Calculated properties

ordered Sn<sub>0.1</sub>Ge<sub>0.8</sub>Si<sub>0.1</sub> in R3m, Al-for-Ge substitution (site 4 of 8), 1 in 24
functional: r²SCAN+SOC
density of electronic states g(E) within roughly 0.4 eV on either side of the Fermi level: 0.109 states/eV per atom

chalcopyrite magnesium silicon phosphide, Zr-for-Mg substitution, 1 in 10
functional: WC
calculated maximum bandgap in the neighbourhood of the Fermi energy: 1.123 eV
calculated gap between the highest occupied and lowest unoccupied levels: 0.000 eV
measured: undoped MgSiP2 (chalcopyrite, I-42d): band gap = 2.03 eV